polar orthorhombic HfO2 (space group Pca2₁) (lattice-matched to the polar phase's (011) plane under -3% biaxial strain, in its own preferred orientation by energy) was studied in r2SCAN+rVV10, where its effective coordination number of Hf equals 6.8, its mean bond length of Hf equals 2.111 Å, its effective coordination number of O equals 3.4 and its mean bond length of O equals 2.110 Å.